Calculations on Cs2GaH3P4O14 in P21/c, monoclinic with r2SCAN meta-GGA (remark: has imaginary modes; without LO-TO splitting) yield a highest Γ-point phonon frequency of 2851 cm^-1. Calculations on Ba2FeSbS5 in Pnma, orthorhombic with r2SCAN+rVV10 (remark: without LO-TO splitting) yield a highest Γ-point phonon frequency of 393 cm^-1.